First-principles data

crystal & space group & method & highest phonon energy ħω_max [meV] \\
\hline
hexagonal Zr₅Rh₃ & P6₃/mcm, No. 193 & r2SCAN meta-GGA & 32 \\
Sc4AsTe3 & Cmmm & r2SCAN meta-GGA & 32 \\
tetragonal Cu₈Si & I4/mmm, No. 139 & r2SCAN meta-GGA & 37 \\
gamma-brass (Cu₅Zn₈) & - & r2SCAN meta-GGA & 32 \\